[r²SCAN+rVV10] bare AlN(10-10), etch step CF4(g) → CF2 (on 1 N) + 2 F (each on 1 Al), with the surface's Al-N formed, and Al-N parted (CF4 breaking its C-F bond), 0.93 nm² cell (remark: crowded by its periodic images): fluorine–carbon separation in the transition state for the bond that breaks = 2.11 Å
[r²SCAN+rVV10] bare silver (111) facet, etch step CF4(g) → CF3 (on 1 Ag) + F (on 3 Ag) (CF4 breaking its C-F bond), surface unit cell of 1.15 nm²: fluorine-carbon distance in the transition-state geometry, for the bond that breaks = 2.04 Å, lower bound on ν‡, the imaginary frequency at the saddle point = 335 cm-1